Simulation summary

crystal	symmetry	system	method	remark	substitution energy [eV]
tetragonal GeIn2STe2	I4mm	Br incorporated on the S sublattice (Br_S), 1 in 5	rMS-RPBEl	doubtful: it includes the strain energy of another functional's geometry	-0.16
magnesium monoxide	-	Hf incorporated on the Mg sublattice (Hf_Mg), 1 in 27	HSE	doubtful: it includes the strain energy of another functional's geometry	4.77
tetragonal FeGa2Ni	P4/mmm	Zn incorporated on the Ga sublattice (Zn_Ga), 1 in 16	DFT-LDA	doubtful: it includes the strain energy of another functional's geometry	0.21
orthorhombic CaMo2O4	Imma	vanadium incorporated on the Mo sublattice, 1 in 8	r²SCAN	-	-2.05
α-AuTi	-	Mg incorporated on the Au sublattice (Mg_Au), 1 in 16	MACE-MPA-0 (machine-learned potential)	-	0.71
InGaAs2	I-42m	Sn substituting for In (site 1 of 2), 1 in 8	r²SCAN	doubtful	1.17
tetragonal bismuth cuprate	I4/mmm	Al incorporated on the Cu sublattice (Al_Cu), 1 in 5	r2SCAN+D3(BJ)-ATM	-	-4.09
tetragonal zircon bismuth vanadium tetraoxide	-	Y incorporated on the vanadium sublattice (Y_V), 1 in 6	GGA-PBEsol	-	3.06
trigonal AlAu	P-31m	Sn incorporated on the Al sublattice (Sn_Al), 1 in 18	MACE-MPA-0 (machine-learned potential)	-	0.50
tetragonal AuGaSe2	P42/m	I incorporated on the Se sublattice (I_Se), 1 in 16	HSE	-	1.79
monoclinic magnesium heptaboride	C2/m	Be incorporated on the Mg sublattice (Be_Mg) (2-fold site), 1 in 8	r²SCAN	-	1.50
D022 vanadium trialuminide	I4/mmm	Cd incorporated on the vanadium sublattice (Cd_V), 1 in 9	DFT-LDA	doubtful: it includes the strain energy of another functional's geometry	2.91